DFT results

According to HSE06@PBE, a neutral I vacancy (site 2 of 2) in TaCl2I2 (Immm) (30-atom cell) has a computed occupied-unoccupied gap of 0.963 eV, a total spin magnetic moment of the cell of 1 Bohr magnetons and a maximum local spin moment of 0.223 Bohr magnetons. At the PBE+D3(BJ) level, Bi4AsTe4Cl (C2/m) shows an average volume per atom of 31 A^3/atom. According to HSEsol, a sheet of Sb₄SeS₅ (remark: doubtful) has an ionisation energy of 6.5 eV. According to PBE+D3(BJ), Sb substituting for S (next to 3 Hf) in NbHf2S2Te4 (P3m1) (1 in 8) has a DOS within ~0.4 eV of E_F of 0.467 states/eV per atom. According to PBE, TiIrSi₂ (P2₁/m) has an average volume per atom of 14 A^3/atom. At the RPBE level, Al₃PAs₂ (I4̄m2) shows a computed minimum vertical band gap of 1.928 eV. According to LDA, the O_Cl defect in MnCl₂ (manganese(II) chloride) (C2/m) (sublattice concentration 1/24) (remark: doubtful: it includes the strain energy of another functional's geometry) has a substitution energy of -0.3 eV. At the PBEsol level, the neutral Va_S defect (site 2 of 4) in Sn₄S₅Te₃ (Cm) (24-atom host supercell) shows a DOS within ~0.4 eV of E_F of 0.284 states/eV per atom.